DFT results

DFT-HSE06 predicts that cubic trisilicon tetranitride (+3% biaxial (111) strain at constant perpendicular cell length) has an avg. NN distance r_NN of 1.833 Å, a min. Si–1NN distance of 1.779 Å and a longest center-to-vertex distance in the Si coordination polyhedron of 1.912 Å.
DFT-r2SCAN predicts that MgAgAl4 (C2/m) (+2.4% biaxial strain in the (001) plane, other dimensions held) has an avg. NN distance r_NN of 2.879 Å, a min. Al–1NN distance of 2.867 Å and a longest center-to-vertex distance in the Al coordination polyhedron of 3.139 Å.
DFT-r2SCAN gives Al4PSb3 (P-4m2, tetragonal) (keeping the Ga4PSb3 lattice) an avg. NN distance r_NN of 2.562 Å and an avg. NN distance at the Al site (4 neighbors) of 2.585 Å.
DFT-r2SCAN gives Sc2GaC (R3m) (on the lattice of Ti2GaC) an avg. NN distance r_NN of 2.302 Å and an avg. NN distance at the Sc site (3 neighbors) of 2.147 Å.